Simulation summary

## amorphous HfO2 with 6.7 OH per nm², HfCl4 adsorbed on a full inhibitor layer of butyltrihydroxysilane (bound by Si(nBu)(OH)3 + OH* → SiC4H11O3* + H2O; 4.2 per nm²), less one molecule per cell,, 1.19 nm² cell, gas at 10 Pa
transition-state theory on ωB97M-V//r2SCAN+rVV10 results
remark: not checked against measurements; one patch of a glass that a learned potential made; the reference layer relaxed to a lower form; with estimated vibrations
base-10 logarithm of the equilibrium fractional coverage of the intact adsorbate at 250 °C, without reactions: 0.0